formula	symmetry	system	functional	lattice thermal conductivity within one 100 nm grain (a) [W/(m K)]	lattice thermal conductivity within one 100 nm grain (b) [W/(m K)]	lattice thermal conductivity within one 100 nm grain (c) [W/(m K)]
BiS2	C2/m	at 300 K	r2SCAN+rVV10	1.3	3.2	0.99